Mg2InAl3O8 [No. 12] was studied in B3PW91, where its calculated widest DOS gap near the Fermi level E_F equals 5.659 eV and its calculated highest occupied to lowest unoccupied eigenvalue gap equals 5.659 eV. The (10-10) surface of Sc3Pt2Sn3 [P-62m] (12.8 Å film) was studied in WC, where its DOS within ~0.2 eV of E_F equals 0.525 states/eV per atom. Mg6In2Ga [No. 189] was studied in hybrid DFT (HSE06) (remark: doubtful), where its DOS within ~0.4 eV of E_F equals 0.259 states/eV per atom. A (110) surface slab of ruthenium diboride (RuB2) (around 7 angstroms thick, outermost boron swapped out for phosphorus) was studied in rMGGAC, where its electron work function equals 5.17 eV.